Q: What does r2SCAN+rVV10 give for a film of MgBr2 (0001) [P-3m1] on MoS2 (0001) [R3m]?
A: The work of separation is 0.237 J/m², the shortest distance across is 3.54 Å and the interface dipole is -0.114 eV.

Q: What does r2SCAN give for Eu deposited on BP (110)?
A: The interface energy is -1.15 J/m².

Task: estimate the r2SCAN result for niobium nitride (space group P-6m2, No. 187).
Answer: formation energy -1.33 eV per atom
In experiments on NbN (phase not stated), the formation enthalpy is -236.4 kJ/mol (298.15 K).

Q: What does r2SCAN+rVV10 give for P63/mmc MoSe2(0001) on P-3m1 Ba5Nb4O15(0001)?
A: The work of separation is 0.385 J/m², the shortest distance across is 3.42 Å and the interface dipole is 0.355 eV.

Task: estimate the r2SCAN+rVV10 result for a film of CaF2 (111) [Fm-3m] on Ag2ZnSiS4 (010) [Pc].
Answer: work of separation 0.469 J/m², shortest distance across 2.05 Å and interface dipole -1.05 eV

Q: What does a dielectric-dependent hybrid + SOC give for the interface of NaSbO3 with Pb0.5Ca0.5SnO3, strained to SrTiO3 (001)?
A: The hole barrier from the first layer into the second is -1.64 eV, the calculated first layer's gap is 3.31 eV and the calculated second layer's gap is 3.51 eV.

Q: What does r2SCAN+rVV10 give for a film of Al2O3 (100) [C2/m] on BaTiO3 (110) [P4mm], fit 2?
A: The work of separation is 1.04 J/m², the shortest distance across is 1.85 Å and the interface dipole is 1.43 eV.

Q: What does r2SCAN+rVV10 give for a film of CaCl2 (010) [Pnnm] on MgO (100) [Fm-3m]?
A: The work of separation is 0.201 J/m², the shortest distance across is 2.88 Å and the interface dipole is 0.272 eV.

Task: estimate the r2SCAN+rVV10 result for a film of PbTe (100) [Fm-3m] on CdO (100) [Fm-3m].
Answer: work of separation 0.674 J/m², shortest distance across 2.78 Å and interface dipole 0.371 eV

Q: What does r2SCAN+rVV10 give for a film of Li3PO4 (100) [Pnma] on Cu3AsS4 (110) [Pmn21]?
A: The work of separation is 0.297 J/m², the shortest distance across is 2.17 Å and the interface dipole is -0.590 eV.

Q: What does HSE06 with r2SCAN's spin-orbit shift give for a vertical InSe/PbI2 heterostructure of monolayers?
A: The calculated lower sheet's gap is 2.54 eV and the calculated upper sheet's gap is 2.39 eV.

Task: estimate the r2SCAN result for Ca2HfGeO6 (space group P21/c, No. 14).
Answer: density 6.16 g/cm³, energy above competing phases 28 meV/atom and cohesive energy 6.22 eV/atom

Task: estimate the r2SCAN+rVV10 result for P4/nmm LaOCl(001) on R3m InSe(0001).
Answer: work of separation 0.188 J/m², shortest distance across 3.45 Å and interface dipole 0.0733 eV

Task: estimate the r2SCAN+rVV10 with HSE06 band edges result for Li2S (110) [Fm-3m]/PbTiO3 (110) [Pm-3m].
Answer: valence offset (film less substrate) 0.744 eV and conduction offset (film less substrate) 2.36 eV

Q: What does r2SCAN+rVV10 with HSE06 band edges give for the ZrN (100) [Fm-3m]/Gd2Ti2O7 (100) [Fd-3m] contact (remark: this method failed a lab check: a barrier's change between two metals on one substrate; 4f levels left out)?
A: The electron barrier is 0.415 eV and the hole barrier is 4.08 eV.

Q: What does r2SCAN+rVV10 give for a film of MgF2 (110) [P42/mnm] on BN (0001) [P63/mmc]?
A: The work of separation is 0.257 J/m², the shortest distance across is 2.69 Å and the interface dipole is -0.0950 eV.

Q: What does r2SCAN+rVV10 give for monolayer MoSSe (S side down) contacted by HfN (100)?
A: The unrelaxed work of separation is 1.61 J/m², the spacing is 2.76 Å, the work function of the contact is 2.25 eV and the change of vacuum level on adding the sheet is 1.86 eV.

Q: What does r2SCAN with HSE06 band edges give for Ga deposited on Ge (110)?
A: The electron barrier is 0.733 eV and the hole barrier is -0.0805 eV.

Task: estimate the r2SCAN+rVV10 with HSE06 band edges result for the In (110) [I4/mmm]/InSe (0001) [P63/mmc] contact (remark: this method failed a lab check: a barrier's change between two metals on one substrate).
Answer: electron barrier -0.142 eV and hole barrier 1.26 eV

Q: What does r2SCAN+rVV10 give for a film of TiSi2 (021) [Cmcm] on InF3 (10-14) [R-3c]?
A: The shortest distance across is 1.66 Å and the interface dipole is -0.980 eV.

Q: What does r2SCAN+rVV10 give for a film of MgCl2 (0001) [P-3m1] on Nb2Se9 (010) [P-1]?
A: The work of separation is 0.127 J/m², the shortest distance across is 3.30 Å and the interface dipole is -0.0247 eV.

Task: estimate the r2SCAN+rVV10 result for Fm-3m RbBr(110) on Pbam Ca2SnO4(101).
Answer: work of separation 0.598 J/m², shortest distance across 2.68 Å and interface dipole -0.0988 eV

Task: estimate the r2SCAN+rVV10 result for a film of Au (111) [Fm-3m] on Mg2GeO4 (111) [Fd-3m].
Answer: shortest distance across 2.12 Å and interface dipole -0.461 eV

Task: estimate the r2SCAN with HSE06 band edges result for Yb deposited on BAs (110) (remark: this method failed a lab check: a barrier's change between two contacts on one III–V crystal; this method failed a lab check: a barrier's change between two nitrides or other such compounds on Si or Ge).
Answer: electron barrier 1.38 eV and hole barrier 0.381 eV